DFT results

Sr5Pd2Bi5 (C2/m) was studied in r²SCAN+rVV10, where its average Bader volume per Sr atom equals 21.0 Å³, its average Bader volume per Pd atom equals 27.6 Å³ and its average Bader volume per Bi atom equals 43.8 Å³.
Mn3Se2S4 (P3m1) was studied in r²SCAN+rVV10, where its average Bader volume per Mn atom equals 9.3 Å³, its average Bader volume per Se atom equals 25.5 Å³ and its average Bader volume per S atom equals 23.4 Å³.
Ta4FeC2 (Cmcm) was studied in DFT (r2SCAN), where its average Bader volume per Ta atom equals 13.5 Å³, its average Bader volume per Fe atom equals 16.0 Å³ and its average Bader volume per C atom equals 11.5 Å³.
BaSrNi4V4O16 (I-4c2) was studied in r²SCAN+U, where its average Bader volume per Ba atom equals 22.2 Å³, its average Bader volume per Sr atom equals 17.1 Å³, its average Bader volume per Ni atom equals 8.6 Å³, its average Bader volume per V atom equals 7.4 Å³ and its average Bader volume per O atom equals 13.2 Å³.
HfTi2Ru (P4/mmm) was studied in DFT (r2SCAN), where its average Bader volume per Hf atom equals 22.2 Å³, its average Bader volume per Ti atom equals 11.8 Å³ and its average Bader volume per Ru atom equals 21.8 Å³.
FeAgSb6 (C2/m) was studied in r²SCAN+rVV10, where its average Bader volume per Fe atom equals 13.6 Å³, its average Bader volume per Ag atom equals 20.7 Å³ and its average Bader volume per Sb atom equals 28.3 Å³.
ScRuIn3 (Pm-3m) was studied in DFT (r2SCAN), where its average Bader volume per Sc atom equals 12.2 Å³, its average Bader volume per Ru atom equals 21.9 Å³ and its average Bader volume per In atom equals 21.8 Å³.
Within DFT (r2SCAN), TlCuPSe3 (P21/c) is found to have an average Bader volume per Tl atom of 32.7 Å³, an average Bader volume per Cu atom of 16.0 Å³, an average Bader volume per P atom of 14.9 Å³ and an average Bader volume per Se atom of 30.1 Å³.
Within DFT (r2SCAN), Li2YMnSe4 (P2/m) is found to have an average Bader volume per Li atom of 3.9 Å³, an average Bader volume per Y atom of 14.5 Å³, an average Bader volume per Mn atom of 12.0 Å³ and an average Bader volume per Se atom of 33.7 Å³.
Ta6NiRh5 (Immm) was studied in DFT (r2SCAN), where its average Bader volume per Ta atom equals 13.9 Å³, its average Bader volume per Ni atom equals 13.5 Å³ and its average Bader volume per Rh atom equals 17.4 Å³.
Within r²SCAN+rVV10, BiInSnCl6 (P-31c) is found to have an average Bader volume per Bi atom of 20.4 Å³, an average Bader volume per In atom of 31.2 Å³, an average Bader volume per Sn atom of 22.7 Å³ and an average Bader volume per Cl atom of 35.0 Å³.
NaZn(BH4)3 (P21/c) was studied in DFT (r2SCAN), where its average Bader volume per Na atom equals 10.0 Å³, its average Bader volume per Zn atom equals 12.3 Å³, its average Bader volume per B atom equals 3.9 Å³ and its average Bader volume per H atom equals 10.6 Å³.